| compound | space group | theory | result |
|---|---|---|---|
| MoN | P63/mmc | PBE | a 2.860 angstrom; lattice constant c 11.41 angstrom |
| monoclinic Ga₆P₃AsSb₂ | Pm | PBEsol | a 7.000 angstrom; length of lattice vector b 4.028 angstrom; lattice constant c 9.854 angstrom |